Computed values

- NbRhIr<sub>2</sub> in P4/mmm: DFT (r2SCAN) basal-plane resistivity scaling figure of merit (ρ<sub>0λ</sub>) 11.18 10⁻¹⁶ Ω m², bulk resistivity × MFP, c direction 12.12 10⁻¹⁶ Ω m²
- gold, (111) biaxial strain, ε = +1.5%: DFT-PBEsol basal-plane resistivity scaling figure of merit (ρ<sub>0λ</sub>) 8.479 10⁻¹⁶ Ω m², bulk resistivity × MFP, c direction 8.409 10⁻¹⁶ Ω m², average in-plane normal stress (+ tensile, − compressive) 2.094 GPa
- Mg<sub>2</sub>AuCu<sub>3</sub> in R-3m: DFT-PBEsol basal-plane resistivity scaling figure of merit (ρ<sub>0λ</sub>) 9.174 10⁻¹⁶ Ω m², bulk resistivity × MFP, c direction 9.290 10⁻¹⁶ Ω m², ν (Hill average) 0.330, polycrystalline longitudinal sound velocity 4.546 km/s, shear sound speed (polycrystalline) 2.292 km/s, θ<sub>D</sub> from elastic constants 310.1 K
- LaPtIrGe<sub>2</sub> in I-4m2: DFT-PBEsol basal-plane resistivity scaling figure of merit (ρ<sub>0λ</sub>) 17.91 10⁻¹⁶ Ω m², bulk resistivity × MFP, c direction 14.29 10⁻¹⁶ Ω m², ν (Hill average) 0.286, polycrystalline longitudinal sound velocity 4.391 km/s, shear sound speed (polycrystalline) 2.405 km/s, θ<sub>D</sub> from elastic constants 302.5 K